DFT results

compound; space group; case; method; remark; ionization energy [eV]
silicon diarsenide; -; neutral arsenic vacancy defect (site 3 of 4) in a sheet, 48-atom cell; DFT (r2SCAN); -; 5.46
Bi₄Sb₂S₂Te₇; -; freestanding sheet; hybrid DFT (HSE06); doubtful; 5.71
K2CdSnS4; I-4; (100) surface, 14.5 Å film; DFT (r2SCAN); -; 6.05
orthorhombic ordered Sn₀.₂₅Ge₀.₇₅; Pmm2; (110) surface plane, 10.6 Å film, hydrogen-capped; DFT-PBEsol; -; 4.51